AlSc$_{2}$GaB$_{2}$N$_{6}$ (Cm, No. 8) | GGA-PBE | average distance from Al to its 4 nearest neighbors: 1.891 Å | average distance from Sc to its 4 nearest neighbors: 2.144 Å
AlGaYN$_{3}$ (Cc, No. 9) | GGA-PBE | average distance from Al to its 4 nearest neighbors: 1.906 Å
Al5GaAs4Sb2 (P1) | GGA-PBE | average distance from Al to its 4 nearest neighbors: 2.556 Å
ordered LiGa₀.₅Al₀.₂₅In₀.₂₅O₂ (C2) | GGA-PBE | average distance from Al to its 4 nearest neighbors: 1.793 Å | average distance from In to its 4 nearest neighbors: 2.063 Å
Al$_{2}$ScGaIn$_{2}$N$_{6}$ (Cm, No. 8) | GGA-PBE | average distance from Al to its 4 nearest neighbors: 1.936 Å | average distance from Sc to its 4 nearest neighbors: 2.145 Å
Ga$_{4}$In$_{7}$AlAs$_{12}$ (P1, No. 1) | GGA-PBE | average distance from Al to its 4 nearest neighbors: 2.518 Å
GaAl$_{2}$Sb$_{3}$ (Cc, No. 9) | r²SCAN | average distance from Al to its 4 nearest neighbors: 2.675 Å
GaAl$_{2}$As$_{3}$ (Cmc2$_{1}$, No. 36) | GGA-PBE | average distance from Al to its 4 nearest neighbors: 2.480 Å
Al2In2PAs2Sb (Pmm2) | GGA-PBE | average distance from Al to its 4 nearest neighbors: 2.536 Å
Al$_{4}$BP$_{5}$ (Cm, No. 8) | r²SCAN | average distance from Al to its 4 nearest neighbors: 2.352 Å
Ga$_{2}$Al$_{3}$InN$_{6}$ (P1, No. 1) | GGA-PBEsol | average distance from Al to its 4 nearest neighbors: 1.908 Å
Li4Al3GaO8 (C2) | GGA-PBE | average distance from Al to its 4 nearest neighbors: 1.780 Å | average distance from Ga to its 4 nearest neighbors: 1.866 Å
GaAlInAs$_{3}$ (C222$_{1}$, No. 20) | GGA-PBEsol | average distance from Al to its 4 nearest neighbors: 2.471 Å
InAlB$_{10}$As$_{12}$ (Cm, No. 8) | GGA-PBEsol | average distance from Al to its 4 nearest neighbors: 2.340 Å | average distance from In to its 4 nearest neighbors: 2.440 Å
In4AlGaP2As4 (P1) | GGA-PBEsol | average distance from Al to its 4 nearest neighbors: 2.444 Å
GaAl$_{3}$N$_{4}$ (Pm, No. 6) | GGA-PBE | average distance from Al to its 4 nearest neighbors: 1.908 Å